Within r²SCAN, one extra Ge atom in organosilicate glass (SiCOH) with a 1:1 methyl:Si ratio (charge state 0, averaged over the lowest-energy site in each cell) (remark: this method missed its lab check; the glass is a bond-switching model) is found to have a NN distance around Ge of 1.55 Å.